InGaZnO4 (amorphous, quench rate = 270 K/ps), Ga atom (bonded to 4 O; 3.08 Å from the defect) at an O vacancy (charge +2; the missing O was bonded to 2 In and 1 Zn; nearest metals Zn at 2.0 Å, In at 2.0 Å, In at 2.6 Å, Ga at 3.1 Å and Ga at 3.2 Å) | HSE06 on r²SCAN geometries (remark: such values missed their lab check; a learned potential made the glass) | quadrupole interaction constant C_Q of the ⁷¹Ga nucleus: 17.9 MHz